Simulation summary

r2SCAN+rVV10 predicts that a surface Ga atom (bonded to 4 O; 0.7 Å below the adsorbate-free surface's top heavy atom) beside reacted EtSH (split into C2H5S (on Ga) and H (on O)) on bare (010) β-Ga2O3 (coverage 0.73 per nm²) (remark: the surface is metastable, as it has a lower form; other products may be lower) has a shortest Ga–O bond of 1.80 Å and a longest Ga-O bond distance of 2.12 Å.